Calculated properties

When amorphous InGaZnO4 with an O vacancy (O–(2 In, 1 Ga) sites, mean value) is calculated with r2SCAN (remark: a learned potential made the glass; not checked against measurements), the energy relative to the average O site (charge +2) is -0.07 eV.
We ran r2SCAN on hydrogen interstitial defect in amorphous In-Ga-Zn oxide of metal composition In:Ga:Zn = 2:1:2 (O–(1 Ga, 2 Zn) sites, mean value) (remark: a learned potential made the glass; not checked against measurements) and found that its energy relative to the average O site (charge +1) is -0.13 eV.
When interstitial H in amorphous In-Ga-Zn oxide (In:Ga:Zn = 3:1:2) (mean over O sites bonded to 4 In) is calculated with r2SCAN (remark: a learned potential made the glass; not checked against measurements), the energy relative to the average O site (charge +1) is 0.09 eV.